## Ag3CoF6 [P21/c]
r2SCAN+U results
bulk modulus: 63 GPa

## WRu3 [P-6m2]
r2SCAN results
bulk modulus: 328 GPa

## intermetallic V4Mn3Os [Pmmm], no spin
r2SCAN results
density: 9.53 g/cm³
cohesive energy: 4.76 eV/atom
states at Fermi level: 0.455 per eV per atom

## blue gold (AuIn2)
r2SCAN results
net moment: 0.00 μB per atom